Computed values

AlGeSe [R-3m] / r2SCAN+D4 / net magnetic moment μ: 0.00 Bohr magnetons per atom
orthorhombic Sr2CeO4 [Pnma, No. 62] / r²SCAN / density: 5.58 g/cc / energy relative to the most stable decomposition products: 113 meV/atom / E_coh: 5.93 eV per atom
trigonal LiTiWCo2As3 [P3m1, No. 156] / r²SCAN / ΔE_f: -0.49 eV per atom
monoclinic Tl5V3O12 [C2/c, No. 15], temperature: 300 / r2SCAN+U / lattice thermal conductivity along the c axis at 300 K (BTE, r2SCAN+U): 0.74 W/(m·K)
Na5Mg3SbN [P4mm] / r²SCAN / calculated E_gap: 0.00 eV
orthorhombic SiC [Cmc21, No. 36] / G₀W₀@r2SCAN / calculated min. direct gap (G0W0, incl. SOC): 4.04 eV / calculated E_g,dir − E_g (G0W0+SOC): 0.58 eV
w-BAs (21-30) surface / r²SCAN / γ_surf: 1.33 J m-2
monoclinic HfAs2O7 [P21/c, No. 14] / HSE / ΔE_f: -2.00 eV per atom
tetragonal Ag2MgSiTe4 [I-4, No. 82] / r²SCAN / calculated E_gap: 1.32 eV
stannite Cu2HgSiTe4 [I-42m], temperature: 600, bands: hse06, carriers: electrons, doping: 19 / perturbation theory (r2SCAN) / optical dielectric constant (AMSET input): 13.9
tetragonal AuScTe [P4/nmm, No. 129] / r²SCAN / calculated E_gap: 0.00 eV
InGaAl2Sb4 [P-42m] / a fit to the RPA's screening (on r2SCAN's bands) / inverse screening length: 1.13 Å⁻¹